Computed values

ordered W0.5Mo0.5Se2 (Pmm2) | r2SCAN+D4 with independent particles and r2SCAN+D4's gap, where absorption reaches 1 per μm (remark: by direct transitions alone, 0.19 eV above the indirect gap) | photon energy at α = 1 × 10⁴ cm⁻¹: 1.54 eV
monoclinic InSe (C2/m) | r2SCAN with independent particles and rev-vdW-DF2's gap, where absorption reaches 1 per μm (remark: by direct transitions alone, 0.40 eV above the indirect gap) | photon energy at α = 1 × 10⁴ cm⁻¹: 1.02 eV
MgRbSb (P4/nmm) | r2SCAN+rVV10 with independent particles and r2SCAN+rVV10's gap, where absorption reaches 1 per μm (remark: by direct transitions alone, 0.39 eV above the indirect gap) | photon energy at α = 1 × 10⁴ cm⁻¹: 1.87 eV
Ba3Ra5Te8I8 (Cm), gap: HSE06, wavelength: 589, thickness: 500 | r2SCAN with independent particles and HSE06's gap, where absorption reaches 1 per μm (remark: by direct transitions alone, 0.05 eV above the indirect gap) | photon energy at α = 1 × 10⁴ cm⁻¹: 1.55 eV
PdK3C2F (P4/mmm) | r2SCAN+rVV10 with independent particles and HSE06's gap, where absorption reaches 1 per μm (remark: by direct transitions alone, 0.25 eV above the indirect gap) | photon energy at α = 1 × 10⁴ cm⁻¹: 2.10 eV
ordered RbZnAs0.5P0.5 (P-6m2) | r2SCAN+rVV10 with independent particles and HSE06's gap, where absorption reaches 1 per μm | photon energy at α = 1 × 10⁴ cm⁻¹: 1.24 eV
β-PbO, gap: HSE06, wavelength: 589, thickness: 500 | r2SCAN+rVV10 with independent particles and HSE06's gap, where absorption reaches 1 per μm (remark: by direct transitions alone, 0.30 eV above the indirect gap) | photon energy at α = 1 × 10⁴ cm⁻¹: 3.26 eV
Na2CsAs (Fm-3m) | an independent-particle absorption spectrum (r2SCAN, shifted to HSE06's gap) | photon energy at α = 1 × 10⁴ cm⁻¹: 1.26 eV | independent-particle electronic dielectric constant: 7.59 | spread of the absorption onset energy E_onset between polarisations: 0.00 eV | calculated absorption onset offset E_onset − E_g: 0.05 eV
K3BP2 (C2/c) | an independent-particle absorption spectrum (r2SCAN+rVV10, shifted to HSE06's gap) (remark: by direct transitions alone, 0.43 eV above the indirect gap) | photon energy at α = 1 × 10⁴ cm⁻¹: 2.85 eV
Sn5Sr19Te24 (Pm), gap: HSE06, wavelength: 589, thickness: 500 | r2SCAN+rVV10 with independent particles and HSE06's gap, where absorption reaches 1 per μm | photon energy at α = 1 × 10⁴ cm⁻¹: 1.53 eV
ZnMg2BN3 (P63/mmc) | r2SCAN+rVV10 with independent particles and HSE06's gap, where absorption reaches 1 per μm | photon energy at α = 1 × 10⁴ cm⁻¹: 2.13 eV
TcF7 (Aea2) | r2SCAN+rVV10 with independent particles and HSE06's gap, where absorption reaches 1 per μm (remark: by direct transitions alone, 0.02 eV above the indirect gap) | photon energy at α = 1 × 10⁴ cm⁻¹: 3.32 eV
dreyerite (VBiO4) | an independent-particle absorption spectrum (r2SCAN, shifted to HSE06's gap) | photon energy at α = 1 × 10⁴ cm⁻¹: 3.75 eV | independent-particle electronic dielectric constant: 5.23 | static birefringence Δn (IPA): 0.245 | index of refraction n(λ → ∞) at the independent-particle level: 2.29 | Δn at 589 nm (for hν < direct E_g): 0.289 | n at 589 nm (for ħω < direct E_g): 2.38 [experiment: VBiO4 (phase not stated): refractive index = 2.45 (single crystal, at 670 nm, mean refractive index)]
Sn2Hg3Rb2F12 (C2/m) | r2SCAN+rVV10 with independent particles and HSE06's gap, where absorption reaches 1 per μm (remark: by direct transitions alone, 0.07 eV above the indirect gap) | photon energy at α = 1 × 10⁴ cm⁻¹: 3.23 eV
Sn3Cs2S6 (C2/m), gap: HSE06, wavelength: 490, thickness: 500 | r2SCAN with independent particles and HSE06's gap, where absorption reaches 1 per μm (remark: by direct transitions alone, 0.20 eV above the indirect gap) | photon energy at α = 1 × 10⁴ cm⁻¹: 1.52 eV
Ag3Rb3As2 (R-3m) | r2SCAN+rVV10 with independent particles and r2SCAN+rVV10's gap, where absorption reaches 1 per μm | photon energy at α = 1 × 10⁴ cm⁻¹: 1.56 eV
Ta4Sn4BaO15 (Cm), gap: G0W0, wavelength: 285, thickness: 500 | r2SCAN with independent particles and G0W0's gap, where absorption reaches 1 per μm (remark: by direct transitions alone, 0.17 eV above the indirect gap) | photon energy at α = 1 × 10⁴ cm⁻¹: 3.98 eV
SnS (Cmc21) | r2SCAN+rVV10 with independent particles and HSE06's gap, where absorption reaches 1 per μm | photon energy at α = 1 × 10⁴ cm⁻¹: 0.49 eV
ilmenite BiNaO3 (R-3) | r2SCAN with independent particles and r2SCAN's gap, where absorption reaches 1 per μm (remark: by direct transitions alone, 0.36 eV above the indirect gap) | photon energy at α = 1 × 10⁴ cm⁻¹: 2.08 eV
CdGeS3 (I-42d) | r2SCAN with independent particles and HSE06's gap, where absorption reaches 1 per μm (remark: by direct transitions alone, 0.12 eV above the indirect gap) | photon energy at α = 1 × 10⁴ cm⁻¹: 3.25 eV
GeCN2 (P2/c) | r2SCAN with independent particles and HSE06's gap, where absorption reaches 1 per μm (remark: by direct transitions alone, 0.36 eV above the indirect gap) | photon energy at α = 1 × 10⁴ cm⁻¹: 2.97 eV
GaInTeO6 (P312), gap: HSE06, wavelength: 1064, thickness: 500 | r2SCAN with independent particles and HSE06's gap, where absorption reaches 1 per μm (remark: by direct transitions alone, 0.18 eV above the indirect gap) | photon energy at α = 1 × 10⁴ cm⁻¹: 3.00 eV
Ga2KI3Br4 (P1), gap: HSE06, wavelength: 589, thickness: 500 | r2SCAN+rVV10 with independent particles and HSE06's gap, where absorption reaches 1 per μm (remark: by direct transitions alone, 0.11 eV above the indirect gap) | photon energy at α = 1 × 10⁴ cm⁻¹: 4.20 eV
SiBr2Cl4 (C2) | r2SCAN+rVV10 with independent particles and HSE06's gap, where absorption reaches 1 per μm | photon energy at α = 1 × 10⁴ cm⁻¹: 2.02 eV